r²SCAN+rVV10 predicts that K2ZnBr3Cl (P2_1/m, monoclinic) has a crystallographic density Dx of 3.23 g/cm3, an energy relative to the most stable decomposition products of 5 meV per atom and an atomisation energy per atom of 3.01 eV per atom.